Calculated properties

[optB86b-vdW] Bi2HHf [R3m]: exfoliation energy normalised by in-plane area = 24.9 meV/Å²
[r²SCAN+rVV10] InSbSe [Pm]: exfoliation energy normalised by in-plane area = 15.9 meV/Å²
[r²SCAN+rVV10] BiScTe3 [R3m]: exfoliation energy normalised by in-plane area = 22.9 meV/Å²
[r²SCAN+rVV10] SiTe [Cmc2_1]: exfoliation energy normalised by in-plane area = 19.3 meV/Å²